{"formula": "bare (0001) face of ruthenium", "case": "reaction [C4H9S]* + SiH(NMe2)3 → NMe2* + [C4H9S]SiH(NMe2)2 (SiH(NMe2)3 = tris(dimethylamino)silane) at a full inhibitor layer of butanethiol (bound by BuSH → C4H9S* + ½ H2; 5.7 per nm²), surface cell area 1.57 nm², p = 10 Pa", "xc": "transition-state theory on optB88-vdW//r²SCAN+rVV10", "remark": "not checked against measurements; from a constrained structure, not a true saddle; with estimated vibrations", "log k (base 10, k in s⁻¹) for the surface reaction from the adsorbed state at 250 °C": -52.7}
{"formula": "bare (110) face of tungsten", "case": "reaction Hf(NMe2)4 → Hf(NMe2)3* + NMe2* (Hf(NMe2)4 = tetrakis(dimethylamido)hafnium) at a full inhibitor layer of 1-hexene (bound by BuCHCH2 → C6H11* + ½ H2; 3.4 per nm²), less one molecule per cell,, surface cell area 1.48 nm²", "xc": "optB88-vdW//r²SCAN+rVV10", "remark": "not checked against measurements", "energy of the transition state with respect to the separated reactants [eV]": 0.80, "surface reaction barrier starting from the adsorbed state [eV]": 1.96, "change in transition-state energy due to the inhibitor (inhibited − uninhibited, most favorable site on each) [eV]": 3.76, "E(adsorbed products) − E(separated reactants) [eV]": 0.61}
{"formula": "bare amorphous HfO2 substrate", "case": "reaction Ru(EtCp)2 → Ru(EtCp)* + EtCp* (Ru(EtCp)2 = bis(ethylcyclopentadienyl)ruthenium), surface cell area 1.19 nm², p = 10 Pa", "xc": "transition-state theory on HSE06-D3(BJ)//r²SCAN+rVV10", "remark": "r2SCAN+rVV10 missed its lab check on sticking probabilities; a lower path may exist; one patch of a glass that a learned potential made", "lg(k_rev/s⁻¹), T = 250 °C": -5.0}
{"formula": "θ-TaN(0001) (full NH layer at the lattice positions of the next N)", "case": "Mo(CO)6 adsorbed, surface cell area 0.89 nm²", "xc": "RPBE//r²SCAN+rVV10", "remark": "not checked against measurements; its electronic state is in doubt", "energy change on adsorption of the intact molecule (negative if bound) [eV]": 0.27}
{"formula": "native-oxide model for ruthenium consisting of a disordered RuO2 layer on Ru(0001) with 3.8 OH per square nanometre", "case": "reaction O-H* + Ru(chd)(CO)3 → O-Ru(CO)3(chd·H)* (Ru(chd)(CO)3 = tricarbonyl(1,3-cyclohexadiene)ruthenium), surface cell area 1.57 nm²", "xc": "rev-vdW-DF2//r²SCAN+rVV10", "remark": "r2SCAN+rVV10 missed its lab check on barriers; its electronic state is in doubt; one patch of a glass that a learned potential made; other bonds change too", "energy of the transition state with respect to the separated reactants [eV]": 0.42, "largest barrier from any local minimum along the path [eV]": 1.54}
{"formula": "amorphous WO3 with 4.1 × 10¹⁴ OH/cm² (model of W native oxide)", "case": "reaction O-[C6H11]* + MoCl5 → O-MoCl4* + [C6H11]Cl at a full inhibitor layer of 3-hexyne (bound by hexyne + H* → C6H11*; 2.7 per nm²), less one molecule per cell,, surface cell area 1.46 nm², p = 10 Pa", "xc": "transition-state theory on rev-vdW-DF2//r²SCAN+rVV10", "remark": "not checked against measurements; a higher saddle may lie on the way; from a constrained structure, not a true saddle; may be too low, as electrons probably enter the slab's coarsely sampled conduction band; one patch of a glass that a learned potential made; with estimated vibrations", "log k (base 10, k in s⁻¹) for the surface reaction from the adsorbed state at 400 °C": -10.1}
{"formula": "bare (111) face of copper", "case": "reaction HfCl4 → HfCl3* + Cl* at a full inhibitor layer of 1,3-diisopropylimidazol-2-ylidene (bound by IiPr → IiPr*; 1.3 per nm²), surface cell area 1.48 nm²", "xc": "r²SCAN+rVV10", "Bader partial charge on the reacting Hf atom in the transition-state structure [e]": 2.17, "Bader partial charge on the reacting Cl atom in the transition-state structure [e]": -0.62}
{"formula": "pristine NiSi(010) in the Pnma setting, where b is the smallest lattice parameter", "case": "reaction MoO2Cl2 → MoOCl2* + O* at a full inhibitor layer of (dimethylamino)trimethylsilane (bound by SiMe3(NMe2) → SiC5H14N* + ½ H2; 0.9 per nm²), surface cell area 1.13 nm²", "xc": "optB88-vdW//r²SCAN+rVV10", "remark": "not checked against measurements; the slab has a lower form", "E(adsorbed products) − E(separated reactants) [eV]": -2.76}
{"formula": "bare (110) face of molybdenum", "case": "reaction [C4H9S]* + MoO2Cl2 → Cl* + [C4H9S]MoO2Cl* at a full inhibitor layer of butanethiol (bound by BuSH → C4H9S* + ½ H2; 5.9 per nm²), less one molecule per cell,, surface cell area 1.54 nm², p = 10 Pa", "xc": "transition-state theory on rev-vdW-DF2//r²SCAN+rVV10", "remark": "not checked against measurements; from a constrained structure, not a true saddle; the adsorbed precursor is ionized, so this holds only at about one per cell; the top may be a constrained point on the way into the layer; the top of the way in, as none of the reaction's own was located; with estimated vibrations", "log k (base 10, k in s⁻¹) for the surface reaction from the adsorbed state at 400 °C": 5.9}
{"formula": "methylated amorphous SiO2 (a model of SiOCH), with 2.8 Si-CH3 and 1.4 OH per nm², carrying the product of O-H* + CoCp2 → O-Co(C5H5)* + CpH", "case": "reaction Co(C5H5)* + H2 → CoH(C5H5)* + H* (with that H on an atom that held the fragment), surface cell area 1.45 nm², p = 10 Pa", "xc": "transition-state theory on ωB97M-V//r²SCAN+rVV10", "remark": "not checked against measurements; a spin crossing wasn't calculated; one patch of a glass that a learned potential made; the precursor's own reaction is doubtful; the slab may have a lower form; with estimated vibrations", "log k (base 10, k in s⁻¹) for the surface reaction from the adsorbed state at 250 °C": 6.0}
{"formula": "amorphous Al2O3 surface bearing 7.2 OH groups per nm²", "case": "reaction acetone → acetone* (bound by its C and its O, with one of the surface's OH pulled off it and onto the C in the product's settled form), surface cell area 1.11 nm², p = 10 Pa", "xc": "transition-state theory on HSE06-D3(BJ)//r²SCAN+rVV10", "remark": "r2SCAN+rVV10 missed its lab check on sticking probabilities; a lower path may exist; includes a surface proton's move; one patch of a glass that a learned potential made; the slab has a lower form", "Arrhenius activation energy for reaction from the adsorbed state (250 °C) [eV]": 1.15, "log k (base 10, k in s⁻¹) for the surface reaction from the adsorbed state at 250 °C": 0.9, "log10 of the one-way (forward) rate per site in s⁻¹ at 250 °C, with no reverse reaction": -3.1}
{"formula": "hydroxylated monoclinic ZrO2(-111), with 4.5 bridging OH per nm², carrying the product of O-H* + MoCp2H2 → O-MoH2(C5H5)* + CpH", "case": "reaction MoH2(C5H5)* + H2 → MoH3* + CpH, surface cell area 1.33 nm²", "xc": "optB88-vdW//r²SCAN+rVV10", "remark": "not checked against measurements; the saddle covers only part of the step", "surface reaction barrier starting from the adsorbed state [eV]": 0.63, "energy of the transition state with respect to the separated reactants [eV]": 0.48, "largest barrier from any local minimum along the path [eV]": 0.64}
{"formula": "pristine (100) surface of TiN", "case": "reaction Hf(OtBu)4 → Hf(OtBu)3* + OtBu* (Hf(OtBu)4 = tetrakis(tert-butoxo)hafnium), surface cell area 1.78 nm²", "xc": "optB88-vdW//r²SCAN+rVV10", "remark": "r2SCAN+rVV10 missed its lab check on barriers; crowded by its periodic images", "surface reaction barrier starting from the adsorbed state [eV]": 1.74, "energy of the transition state with respect to the separated reactants [eV]": -1.72}
{"formula": "bare Co(0001)", "case": "reaction [C4H7O]* + Hf(NMe2)4 → NMe2* + [C4H7O]Hf(NMe2)3* (Hf(NMe2)4 = tetrakis(dimethylamido)hafnium) at a full inhibitor layer of butanal (bound by butanal → C4H7O* + ½ H2; 6.1 per nm²), less one molecule per cell,, 1.47 nm² cell", "xc": "r²SCAN+rVV10", "remark": "not checked against measurements; from a constrained structure, not a true saddle; the reference layer relaxed to a lower form", "energy of the transition state with respect to the separated reactants [eV]": 3.25, "surface reaction barrier starting from the adsorbed state [eV]": 3.81}
{"formula": "4H-SiC(0001), with one H on each top Si atom", "case": "reaction Si-H* + Mo(PhEt)2 → Si-Mo(PhEt)(PhEt·H)* (Mo(PhEt)2 = bis(ethylbenzene)molybdenum), 0.98 nm² cell, gas at 10 Pa", "xc": "transition-state theory on r²SCAN+rVV10", "remark": "this method missed its lab check on sticking probabilities; a higher saddle may lie on the way; a lower path may exist; crowded by its periodic images; on the hexagonally stacked one of this polytype's two terraces; other bonds change too; with estimated vibrations", "log₁₀ of the Arrhenius prefactor for the surface reaction starting from the adsorbed state, in s⁻¹, at 250 °C": 13.1, "log k (base 10, k in s⁻¹) for the surface reaction from the adsorbed state at 250 °C": -17.2}
{"formula": "(0001)-oriented hexagonal La2O3 with a hydroxyl-terminated surface carrying 10.0 OH sites per nm²", "case": "reaction MoCl5 → MoCl4* + Cl*, surface cell area 1.20 nm²", "xc": "rev-vdW-DF2//r²SCAN+rVV10", "remark": "not checked against measurements; other bonds change too; the slab has a lower form; the surface has many forms, and lower ones may exist", "E(adsorbed products) − E(separated reactants) [eV]": -3.89}
{"formula": "amorphous Si3N4 with 4.3 NH2 and 4.3 NH per nm², carrying the product of RuCpEt(CO)2 → RuC9H10O2* (with new covalent bonds)", "case": "reaction Ru(C5H5)Et(CO)2* + H2 → RuHEt(CO)2* + CpH, 1.16 nm² cell, gas at 10 Pa", "xc": "transition-state theory on optB88-vdW//r²SCAN+rVV10", "remark": "not checked against measurements; its edge-sharing tetrahedra may be unusually reactive; one patch of a glass that a learned potential made; the reference surface relaxed to a lower form; the slab has a lower form", "Arrhenius activation energy for reaction from the adsorbed state (250 °C) [eV]": 1.71, "log k (base 10, k in s⁻¹) for the surface reaction from the adsorbed state at 250 °C": -5.2, "lg(k_rev/s⁻¹), T = 250 °C": 9.5, "Arrhenius desorption energy E_des of the gaseous product, T = 250 °C [eV]": 0.70, "decadic logarithm of the rate constant for release of the gaseous product from the surface in s⁻¹ at 250 °C": 10.7, "log10 of the reactive uptake coefficient at 250 °C": -18.0}
{"formula": "bare (111) face of rhodium", "case": "HfCl4 adsorbed on a full inhibitor layer of butanethiol (bound by BuSH → C4H9S* + ½ H2; 7.0 per nm²), surface cell area 0.99 nm²", "xc": "r²SCAN+rVV10", "remark": "r2SCAN+rVV10's magnetism here may be an artefact", "d_min(Hf_molecule–H_inhibitor) [Å]": 2.94, "Δz of the precursor's Hf from the undisturbed layer's top heavy atom, positive above it [Å]": 3.7, "Bader net charge of the adsorbate [e]": -0.01}
{"formula": "(2×1)-reconstructed Si0.5Ge0.5(100) with each dimer atom capped by one H", "case": "reaction Ge-H* + RuO4 → Ge-(RuO4·H)*, surface cell area 1.22 nm²", "xc": "rev-vdW-DF2//r²SCAN+rVV10", "remark": "r2SCAN+rVV10 missed its lab check on barriers; a lower, reacted state exists; one random arrangement of the alloy", "surface reaction barrier starting from the adsorbed state [eV]": 0.06}
{"formula": "bare (111) face of platinum", "case": "reaction Ru(acac)3 → C15H20O6Ru* + H* (by C-H scission; Ru(acac)3 = tris(acetylacetonato)ruthenium), surface cell area 1.67 nm², p = 10 Pa", "xc": "transition-state theory on optB88-vdW//r²SCAN+rVV10", "remark": "r2SCAN+rVV10 missed its lab check on sticking probabilities; its electronic state is in doubt; the adsorbed molecule has a nearly broken bond", "Arrhenius activation energy for reaction from the adsorbed state (250 °C) [eV]": 1.29, "log k (base 10, k in s⁻¹) for the surface reaction from the adsorbed state at 250 °C": -0.7}
{"formula": "AlN(0001), with NH2 on three in four of the top Al atoms and NH3 on the rest, carrying the product of Ru(PhEt)(Et-chd) → Ru(PhEt)* + Et-chd", "case": "reaction Ru(PhEt)* + H2 → RuH(PhEt·H)*, surface cell area 1.00 nm²", "xc": "HSE06-D3(BJ)//r²SCAN+rVV10", "remark": "not checked against measurements; a structure isn't fully relaxed; the path runs on past a lower product; the polar slab has an unscreened field; the precursor's own reaction is doubtful", "E(adsorbed products) − E(separated reactants) [eV]": -0.36}
{"formula": "Ge(100) (2×1) reconstructed surface with every dimer atom capped by one H", "case": "MoO2Cl2 adsorbed, surface cell area 1.28 nm²", "xc": "rev-vdW-DF2//r²SCAN+rVV10", "remark": "not checked against measurements", "energy change on adsorption of the intact molecule (negative if bound) [eV]": -0.38}
{"formula": "bare Mo(110) compared with bare amorphous HfO2", "case": "initial uptake of MoF6 with no inhibitor, precursor partial pressure 10 Pa", "xc": "transition-state theory on r²SCAN+rVV10 (no better than guessing on published processes)", "remark": "this method missed its lab check on sticking probabilities; first steps on ideal surfaces, not a film's selectivity; one patch of a glass that a learned potential made; this approach missed its lab check on selectivity; uptake on Mo(110) may be too high; uptake on bare HfO2 may be too high", "common logarithm of the uptake-rate ratio Mo(110)/bare HfO2 at 250 °C": 0.0, "common logarithm of the uptake-rate ratio Mo(110)/bare HfO2 at 400 °C": 0.0, "common logarithm of the uptake-rate ratio Mo(110)/bare HfO2 at 550 °C": 0.0}